Simulation summary

Q: What does PBEsol on HSE06 geometries give for the S–vacancy complex (S_N–V_N) in AlN (charge +1, spin 1/2, about C1 symmetry, nucleus: Al with 3 N at 1.87 to 1.89 Å, 3.12 Å from the atom with the most spin) (remark: the isotropic part lacks core polarization)?
A: The ²⁷Al isotropic hyperfine coupling constant is 156 MHz and the ²⁷Al anisotropic hyperfine constant b (A∥ = a + 2b) is 12.6 MHz.

Task: estimate the HSE06 result for the F–vacancy complex (F_O–V_O) in theta-Al2O3 in C2/m, #12 (charge 0, spin 1/2, on the O site with 3 Al at a mean 1.83 Å and the O site with 3 Al at a mean 1.79 Å, about C1 symmetry, nucleus: Al with 5 O at 1.88 to 2.04 Å, 2.84 Å from the atom with the most spin) (remark: the isotropic part lacks core polarization).
Answer: ²⁷Al isotropic hyperfine coupling constant 575 MHz and ²⁷Al anisotropic hyperfine constant b (A∥ = a + 2b) 21.0 MHz